{"compound": "Cu2SnTe3", "space_group": "Cc", "method": "HSE", "theoretical VBM–CBM gap [eV]": 0.28}